Computed values

Formula, Case, Functional, Remark, Result
layered hexagonal (held flat) AlN with Sr on 4.17% of the cation sites and Si on 4.17% of the cation sites, "stress-free, one quasi-random Al44Sr2Si2N48 cell", HSE06 on r²SCAN+rVV10 geometries, this method missed its lab check, calculated band gap Eg (counting any defect levels) 4.18 eV
Mg/Sn co-doped rocksalt GaN with 25% Mg and 25% Sn on the cation sites, "zero pressure, one Ga₂₄Mg₁₂Sn₁₂N₄₈ SQS", HSE06 on r²SCAN+rVV10 geometries, this method missed its lab check, calculated band gap Eg (counting any defect levels) 2.41 eV
"tetragonal P42/nmc phase of HfO₂ with Sr on 3.12% of the cation sublattice, 1.56% of O sites vacant for charge compensation and a further 3.12% vacant without compensation", "zero pressure, one Hf₃₁SrO₆₁ SQS", HSE06 on r²SCAN+rVV10 geometries, "not checked against measurements; the tetragonal cell is distorted, and is tetragonal only on average", calculated band gap Eg (counting any defect levels) 1.79 eV
"wurtzite Al₀.₇₅Sc₀.₂₅N doped with Hf (6.25% of cation sites), charge-compensated by cation vacancies (2.08% of cation sites)", "(0001) film, biaxial strain ε = 0%, one Al₃₂Sc₁₂Hf₃N₄₈ quasirandom cell, lowest-lying unconstrained +P to −P path found, 48 f.u.", HSE06 on r²SCAN+rVV10 geometries, -, calculated band gap Eg (at the transition state) 3.70 eV
polar orthorhombic (Pca21) ZrO2 with Zn on 3.12% of the cation sites and Mo on 3.12% of the cation sites, "stress-free, one quasi-random Zr30ZnMoO64 cell", HSE06 on r²SCAN+rVV10 geometries, not checked against measurements, calculated band gap Eg (counting any defect levels) 3.10 eV
polar orthorhombic (Pca21) HfO₂ with Al on 3.12% of the cation sites and P on 3.12% of the cation sites, "zero pressure, one Hf₃₀AlPO₆₄ SQS", HSE06 on r²SCAN+rVV10 geometries, not checked against measurements; a more distorted form of the stress-free polar phase is lower, calculated band gap Eg (counting any defect levels) 5.95 eV
wurtzite ZnO with Na on 8.33% of the cation sites and B on 8.33% of the cation sites, "stress-free, one quasi-random Zn40Na4B4O48 cell", r2SCAN, the same calculation in HSE06 missed its lab check, calculated band gap Eg (counting any defect levels) 1.31 eV
m-Hf₀.₅Zr₀.₅O₂ (P21/c) with 6.25% S on the anion sublattice, "zero pressure, one Hf₁₆Zr₁₆O₆₀S₄ SQS", HSE06 on r²SCAN+rVV10 geometries, not checked against measurements, calculated band gap Eg (counting any defect levels) 3.43 eV
Cd-alloyed SrHfO₃ perovskite with 1 Cd on the Sr sublattice per 8 formula units, "P4̄m2, cell relaxed at zero pressure", HSE06 on r²SCAN+rVV10 geometries, not checked against measurements, calculated band gap Eg 5.70 eV
"WSe₂, 6 layers, stacking AbA BcB AbA BcB CaC AbA", "anion positions in capital letters, lowest atomic plane first", HSE06 on r²SCAN+rVV10 geometries, not checked against measurements, calculated band gap Eg 1.60 eV
praseodymium-doped tetragonal ZrO₂ (space group P42/nmc) with Pr on 12.5% of its cation sites and compensating vacancies on 3.12% of its O sites, "zero pressure, one Zr₂₈Pr₄O₆₂ SQS", HSE06, not checked against measurements; 4f levels left out, calculated band gap Eg (counting any defect levels) 5.50 eV
cubic zinc-blende AlN with 2.08% of the cations substituted by Li and 4.17% by Si, "zero pressure, one Al₄₅Si₂LiN₄₈ SQS", PBEsol, the same calculation in HSE06 missed its lab check, calculated band gap Eg (counting any defect levels) 2.08 eV